I7TeY3 in P3m1 by r2SCAN+rVV10 → band centre from the valence band top (filled shells, I 5p) -1.76 eV
BaNiS3U in Cmcm by r2SCAN → band centre from the valence band top (filled shells, U 5f) -0.96 eV, electrons per atom (filled shells, S 3p) 4.7, band centre from the valence band top (filled shells, S 3p) -4.26 eV
AgCsHfSe3 in P2_1/m by r2SCAN+rVV10 → band centre from the valence band top (filled shells, Se 4p) -2.73 eV
FeGa2S4 in I-42m by r2SCAN → band centre from the valence band top (filled shells, S 3p) -3.49 eV
TlRuBrCl6 in P1 by r2SCAN+rVV10 → band centre from the valence band top (filled shells, Br 4p) -2.86 eV, electrons per atom (filled shells, Cl 3p) 5.3, band centre from the valence band top (filled shells, Cl 3p) -2.86 eV
As2InKMg in C2/m by r2SCAN+rVV10 → band centre from the valence band top (filled shells, As 4s) -9.94 eV, electrons per atom (filled shells, As 4p) 4.3, band centre from the valence band top (filled shells, As 4p) -1.72 eV
BaS4Sn2Tl2 in C2/m by r2SCAN+rVV10 → band centre from the valence band top (filled shells, Sn 5s) -6.85 eV, electrons per atom (filled shells, Sn 5p) 2.0, electrons per atom (filled shells, S 3p) 4.8, band centre from the valence band top (filled shells, S 3p) -2.95 eV
CoGaLa3S7 in P6_3 by r2SCAN → band centre from the valence band top (filled shells, Ga 4s) -7.80 eV, electrons per atom (filled shells, Ga 4p) 1.7, electrons per atom (filled shells, S 3p) 4.7, band centre from the valence band top (filled shells, S 3p) -2.31 eV
Sn2SeS3 in Cm by r2SCAN+rVV10 → band centre from the valence band top (filled shells, S 3p) -2.12 eV
GeKRbSe2Te in C2/m by r2SCAN+rVV10 → band centre from the valence band top (filled shells, Se 4p) -1.68 eV
SiCH2Cl3 in P21/c by r2SCAN+rVV10 → band centre from the valence band top (filled shells, Cl 3p) -1.84 eV
BaGdI4 in C2/c by r2SCAN+rVV10 → band centre from the valence band top (filled shells, I 5p) -4.69 eV